compound; symmetry; functional; reflectance at 589 nm [%]; refractive index at a wavelength of 589 nm; extinction coefficient at 589 nm; refractive index at a wavelength of 193 nm; extinction coefficient at 193 nm
W3Sn; Pm-3n; WC; 57.91; 4.537; 3.529; 1.866; 2.337